## Mg4SSe3 (Pm-3m), -1.6% uniaxial strain along [110]
BLYP results
cell volume per atom: 21.1 Å^3/atom

## ZrCdNAs (#166)
TM results
remark: doubtful: it includes the strain energy of another functional's geometry
ΔHf: -0.74 eV/atom

## titanium(I) fluoride (#166), ε_biax = +2% in the (0001) plane, all other strains zero
r²SCAN+D3(BJ) results
remark: without LO-TO splitting
maximum zone-center phonon frequency (no LO-TO splitting): 523 cm^-1

## L10 PtPd (#123)
PBEsol results
basal-plane resistivity due to electron-phonon scattering at 300 K: 7.737 uOhm cm
c-axis resistivity due to electron-phonon scattering at 300 K: 8.083 uOhm cm
electron-phonon coupling parameter: 0.399
conduction-electron mean free path at 300 K: 7.034 nm